crystal	symmetry	case	experiment	theory	remark	result
O3TlY	R32	-	-	PBEsol	-	lowest ω_opt(Γ) (< 0 if imaginary) 101.4 1/cm
GaP	R-3m	+2% biaxial strain in the (11-20) plane, other dimensions held	unstrained GaP (F-43m): electronic permittivity = 9.075 (single crystal); unstrained GaP (zincblende, F-43m): refractive index = 3.36 (300 K)	r2SCAN+D4	-	lowest ω_opt(Γ) (< 0 if imaginary) 79.96 1/cm; mean electronic dielectric constant ε∞ 11.21; isotropically averaged refractive index n(λ → ∞) 3.349
AuCuSn2	P-3m1	-	-	PBEsol	-	lowest ω_opt(Γ) (< 0 if imaginary) 83.85 1/cm
1T-HfSe2	P-3m1	+1.5% biaxial strain in the (0001) plane	-	CHGNet 0.3.0+D3(BJ) (machine-learned potential)	-	lowest ω_opt(Γ) (< 0 if imaginary) 92.69 1/cm
AlAsBiIn	Pmm2	on the lattice of InAlAsSb	-	PET-OMat-S (machine-learned potential)	-	lowest ω_opt(Γ) (< 0 if imaginary) 38.99 1/cm
CaO7Sr2Ti2	I4mm	-	-	MACE-MPA-0 (machine-learned potential)	-	lowest ω_opt(Γ) (< 0 if imaginary) -64.88 1/cm
CdKSb	P4/nmm	+0.75% uniaxial strain along [110]	-	PBEsol	doubtful	lowest ω_opt(Γ) (< 0 if imaginary) 35.27 1/cm
Ba2CaMoO6	Fm-3m	+3% biaxial strain in the (001) plane	-	PBE	-	lowest ω_opt(Γ) (< 0 if imaginary) -103.2 1/cm; mean electronic dielectric constant ε∞ 4.739; isotropically averaged refractive index n(λ → ∞) 2.177; birefringence (ne − no) 0.004
PbSnTe2	P4/mmm	-0.75% uniaxial strain along [100]	-	vdW-DF	-	lowest ω_opt(Γ) (< 0 if imaginary) -54.10 1/cm
WC-type NTa	-	-2.4% biaxial strain in the (0001) plane	-	MACE-MPA-0 (machine-learned potential)	-	lowest ω_opt(Γ) (< 0 if imaginary) 434.4 1/cm
2H-Si0.5Ge0.5	-	-	-	GFN1-xTB (tight binding)	-	lowest ω_opt(Γ) (< 0 if imaginary) 62.10 1/cm
CN2Nb2Ti	P3m1	-	-	PET-OMAD-S (machine-learned potential)	-	lowest ω_opt(Γ) (< 0 if imaginary) 121.3 1/cm